{"compound": "orthorhombic MoNb7N8", "space_group": "Pmmm, no. 47", "method": "BLYP", "N(E) within ~0.4 eV of E_F [states/eV per atom]": 0.532}
{"compound": "hexagonal ZrCo6Ge3Si3", "space_group": "P-6m2, no. 187", "system": "+0.8% biaxial strain in the (0001) plane", "method": "LDA", "remark": "doubtful: the average over energy may be far from the value at the Fermi level itself, and can even change the other way", "N(E) within ~0.4 eV of E_F [states/eV per atom]": 0.706}
{"compound": "monoclinic Zr7C3N4", "space_group": "C2/m, no. 12", "method": "PBE", "N(E) within ~0.4 eV of E_F [states/eV per atom]": 0.270}
{"compound": "trigonal NbSi5C6", "space_group": "P3m1, no. 156", "method": "PBEsol", "N(E) within ~0.4 eV of E_F [states/eV per atom]": 0.198}
{"compound": "Hg-1223 (HgBa2Ca2Cu3O8)", "system": "+0.75% biaxial strain in the (100) plane", "method": "PBE", "N(E) within ~0.4 eV of E_F [states/eV per atom]": 0.144}
{"compound": "monoclinic Ti5MoN6", "space_group": "C2/m, no. 12", "system": "-2.4% uniaxial strain along [001]", "method": "r2SCAN", "N(E) within ~0.4 eV of E_F [states/eV per atom]": 0.423, "energy difference ΔE with respect to the unstrained lattice [meV atom⁻¹]": 7.725, "uniaxial stress (+ tensile, − compressive) [GPa]": -10.58}
{"compound": "monoclinic In2NAs", "space_group": "Pm, no. 6", "method": "PW91", "N(E) within ~0.4 eV of E_F [states/eV per atom]": 0.120}
{"compound": "trigonal TiPtSe2Te2", "space_group": "P3m1, no. 156", "system": "+0.75% biaxial strain in the (0001) plane", "method": "LDA", "remark": "doubtful: the average over energy may be far from the value at the Fermi level itself, and can even change the other way", "N(E) within ~0.4 eV of E_F [states/eV per atom]": 0.419}
{"compound": "Hf4Ta2CN5", "space_group": "P-3m1", "method": "PBEsol", "N(E) within ~0.4 eV of E_F [states/eV per atom]": 0.236}
{"compound": "orthorhombic TaW3S8", "space_group": "Pmm2, no. 25", "system": "-1% biaxial strain in the (010) plane", "method": "r2SCAN", "N(E) within ~0.4 eV of E_F [states/eV per atom]": 0.237}
{"compound": "monoclinic CrPdOSe", "space_group": "Pm, no. 6", "method": "PBE", "N(E) within ~0.4 eV of E_F [states/eV per atom]": 0.598, "largest on-site spin moment [μ_B]": 1.928}
{"compound": "rhombohedral Li4Fe3NiO8", "space_group": "R-3m, no. 166", "system": "-3.6% biaxial strain in the (0001) plane", "method": "WC", "N(E) within ~0.4 eV of E_F [states/eV per atom]": 0.575, "spin polarisation in the vicinity of the Fermi level [%]": -59.16, "largest on-site spin moment [μ_B]": 1.224}